When NiLaBaO4 in I4mm, tetragonal is calculated with r2SCAN meta-GGA, the formation energy from the elements is -2.6 eV/atom.

When Lu2S3 in Pnma, orthorhombic is calculated with PET-OMat-S+D3(BJ) (machine-learned potential), the formation energy from the elements is -2.2 eV/atom.

We ran MS0 on ZrYGe in P4/nmm, tetragonal and found that its formation energy from the elements is -0.8 eV/atom.

We ran r2SCAN+D3(BJ)-ATM on ordered ZnIn0.5Al1.5O4 in R-3m, rhombohedral (remark: doubtful: it includes the strain energy of another functional's geometry) and found that its formation energy from the elements is -2.6 eV/atom.

We ran DFT-LDA on In3Hg2Cu3Te8 in P-4, tetragonal (remark: doubtful: it includes the strain energy of another functional's geometry) and found that its formation energy from the elements is -0.2 eV/atom.

When Ru2BaGeP in I4mm, tetragonal is calculated with r2SCAN meta-GGA, the formation energy from the elements is -0.8 eV/atom.

We ran PET-MAD-S 1.6 (machine-learned potential) on Cd2Zn2STeSe2 in Amm2 and found that its formation energy from the elements is -0.7 eV/atom.

When Al2InZr in I-4m2, tetragonal is calculated with SCAN, the formation energy from the elements is -0.4 eV/atom.

We ran SevenNet-0 (machine-learned potential) on TaAlC2 in P4/mmm and found that its formation energy from the elements is -0.2 eV/atom.

We ran r2SCAN meta-GGA on AgInSO5 in C2/c and found that its formation energy from the elements is -1.3 eV/atom.

When AlIn2Ir3 in P4/mmm, tetragonal is calculated with DFT (PBEsol), the formation energy from the elements is -0.3 eV/atom.

We ran HSE06 hybrid DFT on ThSrF6 in Fm-3m, cubic and found that its formation energy from the elements is -4.2 eV/atom.

When Si5CGe4 in R3m is calculated with HSE06 hybrid DFT, the formation energy from the elements is 0.3 eV/atom.

We ran RPA@PBEsol on CuMn2Si in P4/mmm, tetragonal (remark: doubtful: it includes the strain energy of another functional's geometry) and found that its formation energy from the elements is -0.1 eV/atom.

When RhBaAsO6 in P312, trigonal is calculated with r2SCAN+rVV10, the formation energy from the elements is -1.7 eV/atom.

We ran PET-MAD-S 1.6 (machine-learned potential) on SrCd2S3 in Immm, orthorhombic and found that its formation energy from the elements is -1.3 eV/atom.